{"compound": "Ca4AgGa3", "space_group": "No. 25", "method": "r2SCAN", "interband contribution to ε2 at 0.5 eV": 49, "interband contribution to ε2 at 0.75 eV": 29, "interband contribution to ε2 at 1 eV": 29, "interband contribution to ε2 at 1.25 eV": 25, "interband contribution to ε2 at 1.5 eV": 17, "interband contribution to ε2 at 2 eV": 13}